Within r²SCAN+U, KCeMnWO₆ [#160] is found to have an effective mass of electrons of 6.70 m_0.
Within DFT (r2SCAN), Hg3(PO4)Cl [P213] is found to have an effective mass of electrons of 1.20 m_0.
K2TiO3 [Cmcm] was studied in DFT (r2SCAN), where its effective mass of electrons equals 2.20 m_0.
barium tin oxide (Ba₄Sn₃O₁₀) [#139] was studied in DFT (r2SCAN), where its effective mass of electrons equals 0.36 m_0.
copper hafnium telluride (Cu₄HfTe₄) [#121] was studied in r²SCAN+rVV10, where its effective mass of electrons equals 0.83 m_0.
S [#70] was studied in r²SCAN+rVV10, where its effective mass of electrons equals 1.00 m_0.
cadmium bromide (CdBr₂) [#186] was studied in r²SCAN+rVV10, where its effective mass of electrons equals 0.29 m_0.
Within DFT (r2SCAN), Na₂S₂O₈ [#2] is found to have an effective mass of electrons of 14.00 m_0.
AgS2O7 [P-1] was studied in DFT (r2SCAN), where its effective mass of electrons equals 3.00 m_0.
rubidium calcium manganese chloride (RbCaMnCl₅) [#15] was studied in r²SCAN+U+rVV10, where its effective mass of electrons equals 0.87 m_0.
zinc beryllium tungsten nitride (Zn₂BeWN₄) [#31] was studied in DFT (r2SCAN), where its effective mass of electrons equals 2.10 m_0.
BaCdSn2F8 [P2/m] was studied in r²SCAN+rVV10, where its effective mass of electrons equals 0.84 m_0.
Within r²SCAN+rVV10, Zr3I2Br4 [P3m1] is found to have an effective mass of electrons of 0.70 m_0.
Na₂Co₅Mo₄O₁₆Cl₄ [#2] was studied in r²SCAN+U, where its effective mass of electrons equals 5.20 m_0.
Within r²SCAN+rVV10, rubidium iron selenide (Rb₃FeSe₄) [#5] is found to have an effective mass of electrons of 13.00 m_0.
rubidium cerium manganese oxide (RbCeMnO₄) [#74] was studied in r²SCAN+U, where its effective mass of electrons equals 7.20 m_0.
LaCoO3 [R-3c] was studied in r²SCAN+U, where its effective mass of electrons equals 0.80 m_0.
Within DFT (r2SCAN), CaLuO(BO₃) [#62] is found to have an effective mass of electrons of 0.54 m_0.
C₈H₇CdFO₆ [#2] was studied in r²SCAN+rVV10, where its effective mass of electrons equals 6.10 m_0.
SrHPO₃·H₂O [#14] was studied in r²SCAN+rVV10, where its effective mass of electrons equals 1.60 m_0.
Within r²SCAN+rVV10, rubidium holmium tin bromide (RbHoSnBr₆) [#149] is found to have an effective mass of electrons of 1.50 m_0.
pyrochlore Y₂V₂O₇ was studied in r²SCAN+U, where its effective mass of electrons equals 0.61 m_0.
Within DFT (r2SCAN), CuBSeS [#24] is found to have an effective mass of electrons of 0.44 m_0.
Within r²SCAN+rVV10, thulium aluminum sulfide (TmAlS₃) [#40] is found to have an effective mass of electrons of 0.64 m_0.